Computed values

HSE06 predicts that Re on W's site next to a vacancy of S in 2H-WS2 (P63/mmc) has a (+/0) thermodynamic transition level above the valence band edge of 0.13 eV, a (+/0) thermodynamic transition level below the conduction band edge of 1.38 eV, a (0/−) thermodynamic transition level above the valence band edge of 0.92 eV and a (0/−) thermodynamic transition level below the conduction band edge of 0.59 eV.
DD-RSH-CAM gives the point defect Tm_{Zn} in CsSe3TmZn (#63) (remark: further charges may be stable; 4f levels left out) a (+/0) thermodynamic transition level above the valence band edge of 3.03 eV, a (+/0) thermodynamic transition level below the conduction band edge of 0.63 eV, a (0/−) thermodynamic transition level above the valence band edge of 3.61 eV and a (0/−) thermodynamic transition level below the conduction band edge of 0.05 eV.
HSE06 predicts that the In_{Ge}-N_{Ge} associate in diamond-cubic Ge (#227) (remark: at or just beyond a band edge in HSE06) has a (−/2−) thermodynamic transition level above the valence band edge of 0.77 eV and a (−/2−) thermodynamic transition level below the conduction band edge of -0.02 eV.
DD-RSH-CAM predicts that the point defect O_{i} in O5V2 (#62) has a (0/2−) thermodynamic transition level above the valence band edge of 4.78 eV and a (0/2−) thermodynamic transition level below the conduction band edge of 0.15 eV.